Simulation summary

According to DFT-PBEsol, HfRhNiCu (Pmmm) (+0.8% biaxial strain in the (001) plane) has a lowest optical phonon at the zone centre (negative if imaginary) of 134.5 cm⁻¹.

At the TM level, MnFePtGa (F-43m, cubic) (constrained to the MnFeNiGa lattice) shows a calculated band gap of 0.0 eV.

According to optB88-vdW, D022 hafnium trialuminide (I4/mmm, tetragonal) (remark: without LO-TO splitting) has a highest zone-center phonon frequency of 313 cm-1.

According to r²SCAN+SOC, SrSnF6 (Fm-3m, cubic) has a formation energy of -3.3 eV/atom.

At the SOGGA level, HfNb2C2 (Immm, orthorhombic) shows a volume of 13 Å³/atom.

At the DFT-HSE06 level, Na2PbSnCl6 (R3, rhombohedral) (remark: without LO-TO splitting) shows a highest zone-center phonon frequency of 236 cm-1.

According to PBEsol+U, K2CrO2 (P-3m1, trigonal) has a density of states within about 0.2 eV of the Fermi level of 0.169 states/eV per atom, a spin polarisation near the Fermi level of 1.06 % and a largest spin moment on one atom of 2.993 μB.

According to PET-MAD-S 1.6 (machine-learned potential), Ga4AlP2Bi3 (Cm, monoclinic) has a volume of 27 Å³/atom.